DD-PBE0 on HSE06 geometries run on GaN, Al_Ga-F_i complex, charge 0, spin 1/2, about Cs symmetry, nucleus: Ga with 4 N at 1.88 to 1.95 Å, 1.88 Å from the atom with the most spin (remark: this charge is never the stable one) finished: CQ(⁶⁹Ga) = 18.7 MHz, site spin magnetisation (Voronoi-cell integration) = -0.004 electrons
DD-PBE0 on HSE06 geometries run on monoclinic Ga2O3, In_Ga-V_Ga complex, charge -1, spin 1, on the Ga site with 4 O at a mean 1.84 Å and the Ga site with 6 O at a mean 2.00 Å, about Cs symmetry, nucleus: Ga with 6 O at 1.91 to 2.09 Å, 1.98 Å from the atom with the most spin, mean of 2 alike finished: CQ(⁶⁹Ga) = 12.4 MHz, site spin magnetisation (Voronoi-cell integration) = -0.006 electrons